DFT results

Within r2SCAN+D3(BJ), I6 Sn1 Sr2 (space group No. 166) (at 2 GPa) is found to have a calculated smallest valence-to-conduction band gap at the same k-point of 2.275 eV.